Computed values

wurtzite GaN doped with 4.17% Sc on the cation sites, fully relaxed Ga46Sc2N48 supercell, one special quasi-random structure | DFT-LDA (remark: not checked against measurements) | open-circuit LA velocity along c, vL^D: 7.98 km/s
wurtzite AlN doped with 8.33% La on the cation sites, (0001) film, -1% epitaxial strain, one Al44La4N48 SQS supercell | r2SCAN+rVV10 (remark: not checked against measurements) | open-circuit LA velocity along c, vL^D: 9.93 km/s
O vacancy near the SiO2/polar-GaN interfaces, GaN(000-1)/a-SiO2, N face, interface 2, 4.1 Å into a-SiO2, site coordinated by 2 Si | HISS (remark: one site in one model; a metastable level in HSE06; the same calculation in HSE06 missed its lab check) | trap energy ET − EV for the +2/+1 transition, with respect to the GaN valence band: 1.57 eV | trap energy ET − EV for the +1/0 transition, with respect to the GaN valence band: 1.21 eV
atomic I adsorbed on Al-terminated θ-CuAl2(001) precovered with 13.7 O per nm², cell cross-section 1.46 nm^2 | rev-vdW-DF2 (remark: this method missed its lab check on clean surfaces; the surface itself rearranges; the layer rearranges into a lower form than its reference; the layer has a lower arrangement that the search missed; may include a further rebuilding of the surface) | adsorption energy, with more negative values meaning stronger binding: -3.29 eV | change in adsorption energy relative to the clean surface (positive = weaker binding): -0.45 eV
aqueous oxidation of the Si-H bond of Si(BH3⁻)(SiH3)(OH)-H (a cluster model of silicon with boron) by peracetic acid, single-step oxidation in 1 M etchant, 3 extra water molecules treated explicitly | ωB97M-V/SMD//B3LYP-D4 (remark: this method missed its lab check) | ΔGRC relative to isolated reactants (T = 25 °C): 20.4 kJ/mol | Gibbs energy of activation Δ‡G at 25 °C referenced to the separated reactants (Si–O and H–O bond making, Si–H and O–O bond breaking): 104.4 kJ/mol | G(product complex) − G(separated reactants) at 25 °C: -425.4 kJ/mol
vacant S site near the amorphous SiO2/monolayer MoS2 interface, 1.5 Å into the 2D MoS2 monolayer from interface 2, 3 Mo nearest neighbours | TASK (remark: one site in one model; a nearby site is lower; the defect moves or rebonds away from this site; not converged with the cell's size; a broken-symmetry spin state; the same calculation in HSE06 missed its lab check) | effective correlation energy U_eff at charge state 0: 1.68 eV | effective correlation energy U_eff at charge state -1: 0.35 eV
fluorinated β-Ga2O3(010), with 11.6 F per nm², reaction Ga* + 3 F* + 2 CO(g) → Ga vacancy + GaF3(CO)2(g) at a top Ga atom (originally bonded to 3 F and 2 O), 1.37 nm² cell | rev-vdW-DF2//r2SCAN+rVV10 (remark: not checked against measurements; the surface is metastable, as it has a lower form) | total reaction energy per atom removed: 3.19 eV
aqueous-phase deprotonation step [Ti(C2H4NO2)(OH)3(H2O)] → [TiO(C2H4NO2)(OH)2(H2O)]⁻ + H⁺, ligand, in any protonation state: glycinate | ωB97M-V/SMD//B3LYP-D4 with 12 explicit outer waters plus a DLPNO-CCSD(T) correction found without them (remark: the same calculation in ωB97M-V/SMD missed its lab check; the method's mean absolute error on like measurements is 1.9 log units) | −log₁₀ Ka (T = 25 °C): 2.9